crystal; symmetry; functional; bulk modulus [GPa]
In2GaP3; Cm, monoclinic; PET-OMat-S (machine-learned potential); 62
NbW4; C2/m; PET-OMat-S (machine-learned potential); 269
ZnCdV2O7; C2; PET-OMAD-S (machine-learned potential); 99
YNiAl5; P4/mmm, tetragonal; PET-OMat-S (machine-learned potential); 88
SrAgCu; I-4m2, tetragonal; PET-MAD-S 1.6 (machine-learned potential); 49
In3GaSe3S; Pm, monoclinic; SevenNet-l3i5+D3(BJ) (machine-learned potential); 29
Pd2AgAuZn; Cmcm, orthorhombic; PBEsol; 163
Pt2Pd3Cu; P4/mmm, tetragonal; PBEsol; 225